## TeI4 (I41/amd), on the r2SCAN+rVV10 structure
CAM-B3LYP results
calculated minimum direct energy gap: 4.62 eV

## δ-Er2S3 (P21/m), on the r2SCAN structure
LC-ωPBE results
remark: 4f levels left out
calculated minimum direct energy gap: 7.10 eV
measured: band gap 2.58 eV (monoclinic, single crystal)

## Sr₂Bi₂O₅ (strontium bismuth oxide) (Pnma)
PBE0 results
calculated minimum direct energy gap: 4.02 eV

## pyrite iron(II) disulfide (Pa-3)
BLYP results
calculated minimum direct energy gap: 0.65 eV